First-principles data

crystal & space group & system & functional & remark & result \\
\hline
β-Ga2O3 & C2/m & Li on Ga's site next to a vacancy of O, charge +2, spin 1, on the Ga site with 4 O at a mean 1.84 Å and the O site with 3 Ga at a mean 1.91 Å, about Cs symmetry, nucleus: Ga with 4 O at 1.83 to 1.89 Å, 1.89 Å from the atom with the most spin, mean of 2 alike & r²SCAN on HSE06 geometries & the isotropic part lacks core polarization; in a test radical the isotropic part was over 25% off the all-electron value & isotropic ⁶⁹Ga hyperfine coupling a -36.9 MHz; axial ⁶⁹Ga hyperfine coupling b (A∥ = a + 2b) 0.67 MHz \\
splitting of surface-bound MoO₂Br₂ into adsorbed MoOBr₂ and one oxygen adatom on the silicon-terminated (110) face of Mo₃Si precovered with 17.7 molybdenum atoms per square nanometer & - & 1.35 nm² surface supercell & harmonic transition-state theory on optB88-vdW//rev-vdW-DF2 & the same calculation in rev-vdW-DF2 missed its lab check on clean surfaces' barriers; the barrier may be too high, as the path starts above the reactants' lowest state; may be too fast, as any rise to the separated fragments isn't counted & log10 of the reaction probability per collision from the gas (300 °C) 0.0 \\
a-In-Zn-O (cation ratio In:Zn = 1:5) & - & H atom (neighbours Zn at 1.66 Å (which has 3 O), Zn at 1.68 Å (3 O); nearest O at 2.56 and 2.59 Å) at interstitial H (charge -1; as H on metal; nearest metals Zn at 1.7 Å, Zn at 1.7 Å, Zn at 2.6 Å, In at 2.6 Å and In at 3.3 Å) & HSE06 on r²SCAN geometries & such values missed their lab check, which had only other elements; a learned potential made the glass; usually not the lowest form at this charge & quadrupole coupling C_Q of ²H -0.046 MHz; field-gradient asymmetry η 0.51 \\
Si(110)–H (one H per top Si atom) modified by 1.6 nm⁻² of added H & - & recoil ejection of H from the surface, momentum imparted along the outward normal to the topmost atom, H, held to the surface by 1 H-Si bond, 1.25 nm² surface cell at 0 K & HSE06 on r²SCAN geometries & the same calculation in r2SCAN missed its lab check on differences between elements' cohesive energies & frozen-atom removal energy (to take neutral H far away with every atom frozen) 3.63 eV \\
O vacancy defect near the polar-face SiO₂/4H-SiC interface, model no. 3 & - & 5.3 Å into the amorphous SiO2 from interface 1, the Si face, (0001), of 4H-SiC against SiO2, at a site bonded to 2 Si, Fermi level at the VBM of 4H-SiC, against O2 molecules & HISS & one site in one model; not checked against measurements & formation energy (charge +1) 6.06 eV; formation energy (charge 0) 6.42 eV \\
magnesium monoxide & Fm3̄m & Ni on the Mg site (Ni_Mg), charge +1, spin 1/2, about D4h symmetry, nucleus: O with 5 Mg at 2.09 to 2.11 Å and 1 Ni at 2.13 Å, 2.13 Å from the atom with the most spin, mean of 2 alike & HSE06 & - & isotropic ¹⁷O hyperfine coupling a -47.2 MHz; axial ¹⁷O hyperfine coupling b (A∥ = a + 2b) -15.6 MHz; quadrupole coupling eQVzz/h of ¹⁷O -2.08 MHz; field-gradient asymmetry η 0.00; net spin on the atom (in its Voronoi cell) 0.085 electrons; net s spin on the atom (in its PAW sphere) 0.006 electrons \\
3.0×10²¹ cm⁻³ O-doped SiC (polytype 4H, P63mc, C-site dopant fraction 6.25%) & - & dopants neutral and periodically repeated, site with 4 Si nearest neighbours (hexagonal), cell held at the undoped r2SCAN lattice, Wyckoff site symmetry m, SOC off & HSE06 on r²SCAN geometries & not checked against measurements; the structure may be peculiar to so small a cell; another form is close in energy, and other methods may prefer it & calculated gap between the doped cell's filled and empty bands (at the sampled k-points) 1.161 eV \\
amorphous In-Ga-Zn oxide (In:Ga:Zn = 2:1:1) & - & H atom (of a hydroxyl; nearest O at 0.983 and 2.06 Å; its O has Zn at 2.00 Å (which has 4 O), In at 2.26 Å (5 O), In at 2.40 Å (5 O)) at interstitial H (charge +1; as a hydroxyl; nearest metals Zn at 2.6 Å, In at 2.7 Å, In at 3.0 Å, In at 3.0 Å and In at 3.0 Å) & LAK on r²SCAN geometries & such values missed their lab check, which had only other elements; a learned potential made the glass; includes a lasting rearrangement of the glass & quadrupole coupling C_Q of ²H 0.244 MHz; field-gradient asymmetry η 0.05 \\
non-crystalline SrTiO₃ & - & reaction Ti-O + H2 → Ti-H + H-O of one molecule with one Ti-O bond, at one 1.98 Å bond chosen for a low-energy saddle point, where the Ti under attack has 5 O neighbours and the leaving O has 3 Ti and 1 Sr, its other bonds lying at 96°, 107° and 156° to this one & r²SCAN on r²SCAN+rVV10 geometries & not checked against measurements; a learned potential made the glass; other bonds change too; the search is unsure in glasses with a metal & energy of the molecule beside the bond before it reacts (relative to the free gas and the empty glass) 0.41 eV \\
a-In-Ga-O (cation ratio In:Ga = 1:5) & - & Ga atom (bonded to 5 O; 3.06 Å from the defect) at interstitial H (charge +1; as a hydroxyl; nearest metals Ga at 2.5 Å, In at 2.6 Å, Ga at 2.6 Å, Ga at 2.7 Å and In at 2.8 Å) & HSE06 on r²SCAN geometries & such values missed their lab check; a learned potential made the glass & quadrupole coupling C_Q of ⁷¹Ga 22.1 MHz \\
Zr(NMe2)4 adsorbed on bare bixbyite In2O3(111) & - & molecular adsorption, coverage 0.56 nm⁻² & r²SCAN+rVV10 & - & shortest bond from adsorbate N to surface In 2.29 Å; shortest bond from adsorbate Zr to surface O 2.22 Å; largest change in Zr-N bond length on adsorption 0.189 Å; largest change in C-N bond length on adsorption 0.021 Å; largest change in C-H bond length on adsorption 0.010 Å \\
alpha-quartz SiO2 & P3221 & Mg on Si's site next to a vacancy of O, net spin 0 μB at charge 0 and 1 μB at charge -1, in a metastable form at charge -1 & HISS & this method missed its lab check & transition level above valence band (0/-1) 6.25 eV; transition level below conduction band (0/-1) 2.72 eV \\
a-In–Ga–Zn–O with cation ratio In:Ga:Zn = 3:1:2 & - & hydroxyl's O at an O vacancy holding two H (charge +2) & r²SCAN ΔSCF & a learned potential made the glass; without the cell's charged background, about 0.2 eV higher per unit of positive charge; some sites include a lasting rearrangement of the glass & core-level O 1s binding-energy shift (relative to its element's mean in the defect-free film, mean over 7 sites) 1.46 eV; core-level O 1s binding-energy shift (relative to its element's mean in the defect-free film, lowest of 7 sites) 1.20 eV; core-level O 1s binding-energy shift (relative to its element's mean in the defect-free film, highest of 7 sites) 2.10 eV \\
zinc-blende GaAs & F-43m & O on As's site next to Si on As's site, charge -1, spin 1/2, about C1 symmetry, nucleus: Ga with 4 As at 2.45 to 2.46 Å, 4.05 Å from the atom with the most spin, the lower in isotropic coupling's size of 2 such & HSE06 & this charge is never the stable one; the isotropic part lacks core polarization & isotropic ⁶⁹Ga hyperfine coupling a 119 MHz; axial ⁶⁹Ga hyperfine coupling b (A∥ = a + 2b) 5.74 MHz \\
MoI₄ + N₂H₄ → Mo(NH₂)₂I₄ (gas phase, oxidative addition) & - & - & transition-state theory with Eckart tunneling on PBE0-D3(BJ)//ωB97X-D3(BJ) & the same calculation in ωB97M-V missed its lab check on rates; a lower saddle may exist; needs a change of spin, so may be far slower; may be far slower at low pressure; a path in another spin may be far faster & log10 of the rate constant in cm³ molecule⁻¹ s⁻¹ (100 °C, triplet path, high-pressure limit) -22.7; log10 of the rate constant in cm³ molecule⁻¹ s⁻¹ (200 °C, triplet path, high-pressure limit) -20.9; log10 of the rate constant in cm³ molecule⁻¹ s⁻¹ (300 °C, triplet path, high-pressure limit) -19.7; log10 of the rate constant in cm³ molecule⁻¹ s⁻¹ (400 °C, triplet path, high-pressure limit) -18.7 \\
scission of the Sn-O bond of Sn(OH)₃-OIn(OH)₂(H₂O) by HF in aqueous medium, with Sn(OH)₃-OIn(OH)₂(H₂O) a cluster model of an oxide of In, Ga, Zn or Sn such as IGZO or ITO & - & 3 additional explicit water molecules, 1 M etchant, pathway in which the metal first binds the incoming group & LC-ωPBE-D3(BJ)/SMD//B3LYP-D4 & this method missed its lab check; includes the metal's uptake of water; the metal may hold too few waters; forms with a further bridge, which can be much lower, were left out & Gibbs energy of the reactant complex relative to the separated reactants (25 °C) -96.6 kJ/mol; Gibbs energy of the first transition state relative to the separated reactants (Sn-F forms, 25 °C) -60.3 kJ/mol; Gibbs energy of the product complex relative to the separated reactants (25 °C) -95.0 kJ/mol \\
gallium monophosphide & F4̄3m & O on P's site at the P core of the Lomer edge dislocation, Burgers vector 1/2⟨110⟩, line along ⟨110⟩, glide plane (001), core structure: 5/7 ring, one defect per 15.4 Å of line & r²SCAN & the crystal between the cell's cores is strongly sheared & distance from O to its nearest atom (in the bulk, charge +1) 2.02 Å; Löwdin charge of O (in the bulk, charge +1) -0.67 e \\
bilayer of PtSSe (Se-Pt-S from the bottom) on H-MoTe2 in AbA CaB stacking & - & sites labeled bottom to top, uppercase for anions and lowercase for cations, strained to the same lattice parameter & HSE06 on r²SCAN+rVV10 geometries & not checked against measurements & valence band maximum relative to the vacuum above (at K) -6.055 eV; share of the valence band maximum on layer 1 from the bottom 99 %; share of the valence band maximum on layer 2 from the bottom 1 %; conduction band minimum relative to the vacuum above (at 0.73 of the way from Γ to K) -4.713 eV; share of the conduction band minimum on layer 1 from the bottom 11 %; share of the conduction band minimum on layer 2 from the bottom 89 % \\
pristine TiN (100) facet & - & surface Ti atom (bonded to 5 N, and to O of the adsorbate; level with the adsorbate-free surface's top heavy atom; one of 2 alike) beside reacted BuPO3H2 (split into C4H10O3P (on Ti) and H (on Ti)), 0.56 nm⁻² coverage & r²SCAN+rVV10 & other products may be lower & shortest bond length Ti-N 2.12 Å; longest bond length Ti-N 2.15 Å; bond length Ti-O (to the adsorbate) 2.02 Å \\
H-containing Si vacancy near the interface of HfO₂ on (001) Si & - & 3.1 Å deep in Si, interface 1, top HfO₂/Si(001) interface & r²SCAN & one site in one model; one charge is only metastable; the same calculation in HSE06 missed its lab check & transition level above valence band of Si (-1/-2) 1.14 eV \\
a-In-Zn-O (cation ratio In:Zn = 2:1) & - & In atom (bonded to 5 O; 3.64 Å from the defect) at an O vacancy holding two H (charge +2; as one H on metal and a hydroxyl; the missing O was bonded to 2 In and 2 Zn; nearest metals Zn at 2.2 Å, In at 2.2 Å, Zn at 2.3 Å, In at 2.6 Å and In at 2.9 Å) & HSE06 on r²SCAN geometries & such values missed their lab check, which had only other elements; a learned potential made the glass; includes a lasting rearrangement of the glass & quadrupole coupling C_Q of ¹¹⁵In -251 MHz \\
amorphous In-Zn oxide (In:Zn = 1:3) & - & O atom (neighbours Zn at 1.92 Å (which has 4 O), Zn at 1.94 Å (5 O), In at 2.12 Å (5 O), In at 2.23 Å (6 O)), defect-free, quenched sample 7 & r²SCAN & not checked against measurements; a learned potential made the glass & initial-state O 1s binding-energy shift (relative to its element's mean in the defect-free film) 0.11 eV \\
surface reaction SiH₄* → SiH₃* + H* on silicon-terminated tetragonal MoSi₂(112) precovered with 1.8 C₆H₆/nm² & - & 1.65 nm² surface supercell & r²SCAN+rVV10//rev-vdW-DF2 & the same calculation in rev-vdW-DF2 missed its lab check on clean surfaces' barriers & activation barrier from the adsorbed reactant 0.50 eV; energy of the transition state relative to the gas-phase reactant 0.21 eV \\
rutile germanium oxide & P4₂/mnm & Zn on the Ge site (Zn_Ge), charge -1, spin 1/2, about D2h symmetry, nucleus: Zn with 6 O at 1.95 to 2.02 Å, part of the defect and with the most spin & DD-PBE0 on HSE06 geometries & the isotropic part lacks core polarization & isotropic ⁶⁷Zn hyperfine coupling a -70.3 MHz; axial ⁶⁷Zn hyperfine coupling b (A∥ = a + 2b) -25.4 MHz \\
a-In–Ga–Zn–O with cation ratio In:Ga:Zn = 1:4:1 & - & Ga atom (bonded to 4 O; 2.52 Å from the defect) at interstitial H (charge -1; as H on metal; nearest metals In at 1.8 Å, Ga at 2.2 Å, Ga at 2.5 Å, Ga at 2.7 Å and In at 2.8 Å) & LAK on r²SCAN geometries & such values missed their lab check; a learned potential made the glass; usually not the lowest form at this charge; includes a lasting rearrangement of the glass & quadrupole coupling C_Q of ⁷¹Ga 17.5 MHz \\
hafnium zirconate & Pc & Ta-Si pair (Ta_Hf–Si_Hf), polar orthorhombic phase, Hf and Zr in alternate (001) planes, charge +1, C1 symmetry, local vibrational mode: the 2nd highest of 3, mostly of atoms other than the defect's Si & HSE06 at r²SCAN's lattice & its lab check passed, but had no case like this & harmonic wavenumber 890 cm-1 \\
SrF2(111) & - & reaction Sr(acnac)2* → Sr vacancy + Sr(acnac)2(g) (acnac = 4-iminopent-2-en-2-olate) at a top Sr atom (originally bonded to 7 F), 1.29 nm² cell & HSE06-D3(BJ)//r²SCAN+rVV10 & not checked against measurements & desorption energy of the etch product 5.05 eV \\
O_As near the Al₂O₃/As-terminated In₀.₅Ga₀.₅As(001) interface & - & 9.4 Å into the In0.5Ga0.5As from interface 2, the lower As-terminated (001) face of In0.5Ga0.5As against Al2O3, at a site bonded to 2 Ga + 2 In & HSE06 & one site in one model & net spin moment (charge state +1) 0.00 μB; length of the O atom's shortest bond, to Ga (charge state +1) 1.930 Å; intrinsic atomic orbital (IAO) charge of the O atom (charge state +1) -0.78 e \\
the aqueous oxidation of the Si-P bond of SiH2(OH)-PH2 (a cluster model of phosphorus-doped silicon) by H2SO5 & - & 3 further explicit waters, etchant at 1 mol/L, its parts already together, multistep oxidation & ωB97M-V/SMD//B3LYP-D4 & this method missed its lab check; B3LYP-D4 and ωB97M-V disagree, so the saddle may be misplaced & Gibbs energy barrier at 25 °C (largest rise from the reactants or any minimum reached first) 88.7 kJ/mol; log10 of the Eyring rate per bond in s⁻¹ (25 °C, 1 mol/L of preassociated etchant) -2.8 \\
an extra Re atom in amorphous Pd80Si20 & - & relaxed from the largest voids, mean over sites & RPBE on r²SCAN geometries & the same calculation in r2SCAN missed its lab check; a learned potential made the glass; single hops understate the barrier to diffusion & barrier of the easiest single hop 0.89 eV \\
wurtzite AlN & P63mc & Os on Al's site, charge -1, spin 1, about C3v symmetry, nucleus: Al with 4 N at 1.87 to 1.93 Å, 3.27 Å from the atom with the most spin, mean of 3 alike & r²SCAN on HSE06 geometries & - & quadrupole coupling eQVzz/h of ²⁷Al 4.70 MHz; net spin on the atom (in its Voronoi cell) 0.004 electrons \\
h-BN & P63/mmc & O on N's site, net spin 0 μB at charge +1 and 1 μB at charge 0 & HISS & the carrier changes its orbital on the way; such barriers missed their lab check, and real ones can be far lower & classical capture barrier from the configuration-coordinate curves (hole capture at charge 0) 2.38 eV \\